First-principles data

PBEsol+D3 predicts that CsRb2Ag3Sb2 (space group R-3m) has a harmonic average of the effective mass of holes over crystal directions of 0.589 m_0.
r²SCAN+rVV10 predicts that a neutral molybdenum-on-tellurium antisite defect (Mo(Te)) (site 1 of 3) in hexagonal Mo₂STe₃ (space group #187) (48-atom host supercell) (remark: doubtful: the moment doesn't fit the electron count, so bands are partly filled on this k-mesh) has a total spin moment m_s of the cell of 1.877 μ_B and a largest local spin magnetic moment μ_spin of 1.076 μ_B.
HSE03 predicts that orthorhombic Au₁₂InSb₃ (space group #42) has a computed band-gap energy of 0.0 eV.
r²SCAN predicts that a neutral rhodium monovacancy (V(Rh)) (4-fold site) in hexagonal CaRh₆As₄ (space group #187) (33-atom host supercell) has a mean outward NN displacement Δr around the defect of -0.050 Å and a maximum change in position of a host atom of 0.076 Å.
HSE06 predicts that the orthorhombic MnNi₅Zn₆ (001) surface (space group #71) (11.3-Å-thick slab) has an average DOS within approximately ±0.2 eV of the Fermi level of 0.280 states/eV per atom, a near-E_F spin polarization of -7.70 % and a largest local spin magnetic moment μ_spin of 4.019 μ_B.
HSE06 predicts that the trigonal Ta₂TiSiC₄ (112̄0) surface (space group #156) (4.9-Å-thick slab) (remark: doubtful: it includes the strain energy of another functional's geometry) has a γ_surf of 2.0 J/m2.
LDA gives tetragonal Ti₆Mo₃WRh₂ (space group #107) (remark: doubtful: it includes the strain energy of another functional's geometry) an E_form of -0.4 eV/atom.
r²SCAN predicts that a neutral Hg-on-Se antisite (next to 1 Mg and 3 Zn) in MgHgZnSe3 (space group P3m1) (24-atom cell) has a computed largest eigenvalue gap in the neighborhood of the Fermi level of 0.650 eV and a computed energy gap between occupied and unoccupied states of 0.060 eV.
r²SCAN+D3(BJ) gives titanium substituting for antimony (Ti(Sb)) (3-fold site) in orthorhombic Sb₂Se₃ (space group #62) (1 out of 16) a total spin moment m_s of the cell of 1 μ_B and a largest local spin magnetic moment μ_spin of 0.866 μ_B.
r²SCAN predicts that a neutral Pt vacancy (11-fold site) in Pt5AlSn (space group P4/mmm) (28-atom cell) has an average DOS within approximately ±0.4 eV of the Fermi level of 0.452 states/eV per atom.
MACE-MPA-0+D3(BJ) (machine-learned potential) gives a sheet of Mo3S5Te (space group Cm) (1 layer) an E_form of -0.7 eV/atom.
HSE06 predicts that tetragonal Ag₉Al₂Sn (space group #123) has an average DOS within approximately ±0.4 eV of the Fermi level of 0.253 states/eV per atom.